Crystal; Symmetry; Case; Functional; Remark; Result; measured
In2Al5AsSb4P2; #8; -0.5% uniaxial deformation along [100]; MACE-MPA-0 (machine-learned potential); -; "energy relative to the unstrained cell 0.109 meV/atom; uniaxial stress, positive in tension -0.251 GPa"; -
InBN2; #156; -; GGA-PBEsol; doubtful: the cell is unstable against strain in DFT; "elastic constant C11 30.46 GPa; elastic constant C12 330.4 GPa; elastic constant C13 110.0 GPa; elastic constant C33 562.8 GPa; elastic constant C44 48.71 GPa"; -
Na2PtO3; Fddd; -2% biaxial strain in the (001) plane; GGA-PBE; -; computed smallest direct gap 1.637 eV; -
MnFe2Pd3Ni6; Pm; -; GGA-PBEsol; -; "density of states within about 0.4 eV of the Fermi level 0.778 states/eV per atom; spin polarisation near the Fermi level -40.59 %; largest spin moment on one atom 3.439 μB"; -
wurtzite indium nitride; -; under biaxial strain of -2.25% in the (10-10) plane; DFT-LDA; -; computed band gap 0.0 eV; unstrained InN (wurtzite, P63mc): band gap 0.7 eV (298 K, approximate)
InGa3P3Sb; Pmm2; -; GFN1-xTB (tight binding); -; volume 24 Å³/atom; -
SnGe3Se4; #6; -1.5% uniaxial deformation along [010]; rev-vdW-DF2; -; "longest distance from Ge to its first shell of neighbours 2.620 Å; mean transverse strain 0.621 %"; -
SnSiO3; R32; -; SevenNet-0 (machine-learned potential); -; "elastic constant C11 159.3 GPa; elastic constant C12 154.8 GPa; elastic constant C13 81.41 GPa; elastic constant C33 248.7 GPa; elastic constant C44 -9.55 GPa"; -
Al2PSb; #166; -; DFT-LDA; -; volume 19 Å³/atom; -
Na2MnF6; #164; -; PBE+U; -; formation energy -2.8 eV/atom; -
HfNb; C2/m; -; GGA-PBEsol; -; volume 19 Å³/atom; -
cementite-type nickel carbide; -; +3.6% uniaxial deformation along [001]; DFT-LDA; -; density of states within about 0.4 eV of the Fermi level 0.711 states/eV per atom; -